First-principles data

Q: What does RPA+ on HSE06's orbitals give for interstitial vanadium diffusion in BN (boron nitride) (zinc-blende, charge state +2, unpaired electrons: 3) (remark: If the spin changes on the way, to 1 unpaired electrons, the barrier in r2SCAN could be as low as 1.42 eV; If the spin changes on the way, to 1 unpaired electrons, the barrier in HSE06 could be as low as 1.44 eV; this method missed its lab check)?
A: The 3D migration barrier is 2.17 eV.

Task: estimate the HSE result for a Cu3VTe3S(10-11) slab in R3m (terminated by half a layer of Cu, with Te beneath, from the bulk band edges).
Answer: E_vac − E_CBM 3.47 eV

Q: What does HSE give for the (100) surface of Hg2Cd2ZnTe5 in I-4m2 (ending in Hg2Cd2ZnTe5 over Hg2Cd2ZnTe5, from the bulk band edges)?
A: The E_vac − E_CBM is 4.56 eV.

Task: estimate the r2SCAN with HSE06 band edges result for the S self-interstitial (S(i)) in KAg5S3 in P-62c (at the defect's most favorable μ limit) (remark: further charges may be stable).
Answer: formation energy at the VBM for charge state 0 0.83 eV and formation energy at the VBM for charge state -1 2.94 eV

Task: estimate the r²SCAN result for a K4ThMo4O16(101) slab in I4_1/a (terminated by O (out of KO), with K (out of KMo), Mo (out of KMo), 2 O, O, O, K (out of KO) and 2 O beneath, from the bulk band edges).
Answer: E_vac − E_CBM 2.52 eV

Q: What does r2SCAN with HSE06 band edges give for Zr on Nd's site in NdSF in P4/nmm (in the growth that favours it most) (remark: further charges may be stable)?
A: The energy of defect formation with the Fermi level at the gap centre is 0.19 eV.

Q: What does r2SCAN+rVV10 with HSE06 band edges give for a Te monovacancy (V(Te)) in BaP4Te2 in Pnma (4c position, (x, y, z) = (0.44, 0.25, 0.44), growth chemical potentials minimizing the defect's E_form)?
A: The energy of defect formation with the Fermi level at the gap centre is 0.71 eV.

Task: estimate the HSE result for a Na2LiGaAs2(110) slab in Cmce (Na-terminated, with As and Li beneath, from the bulk band edges).
Answer: ionisation energy 4.28 eV

Q: What does HSE give for the (001) surface of BaSr3S4 in P4/mmm (ending in SrS over SrS and SrS, from the bulk band edges)?
A: The ionisation energy is 5.21 eV.

Task: estimate the r²SCAN result for a substitutionally disordered alloy of Ti0.5Ir0.5O2 in P4_2/mnm (remark: Its Ir was calculated without spin, though such an ion may have a moment. In our three tests the state with spin was the lower, so these values may be a wrong state's).
Answer: V/N 10.6 Å³ per atom

Q: What does HSE give for a KDy(SO4)2·H2O(011) slab in P2_1/c (H-terminated, with 2 O (out of O2H), half a layer of K2O2H2, H (out of O2H) and O beneath, from the bulk band edges) (remark: 4f levels left out)?
A: The E_vac − E_CBM is 0.62 eV.

Q: What does r2SCAN+rVV10 with HSE06 band edges give for substitutional F on the O site (F(O)) in dehydroxylated pyrophyllite (Al2Si4O11) (1a site at x = 0, y = 0, z = 0, growth conditions giving the lowest defect formation energy) (remark: further charges may be stable)?
A: The formation energy at the VBM for charge state +1 is -3.10 eV, the formation energy at the VBM for charge state 0 is 1.84 eV and the formation energy at the VBM for charge state -1 is 6.60 eV.